Simulation summary

1. Si4O5N2 on Si(001), Si atom (bonded to 1 P at 2.26 Å and 3 Si at 2.36 to 2.39 Å; bonded to the added P; 2.1 Å into the Si from the interface) at a Si dangling bond (backed by three Si, a centre of the Pb family) with P in place of the Si (charge 0; 0.9 Å into the Si from the interface) in a stack: PBEsol ΔSCF on HSE06 geometries (remark: atoms' shifts narrowly missed their lab check; one small model of the interface; the frozen core made Si's shifts 12% too large in test molecules) core-level Si 2p binding-energy shift (relative to the mean line inside the Si without the defect) 0.34 eV, initial-state part of the Si 2p shift (relative to the mean line inside the Si without the defect) 0.25 eV, final-state (screening) part of the Si 2p shift (relative to the mean line inside the Si without the defect) 0.09 eV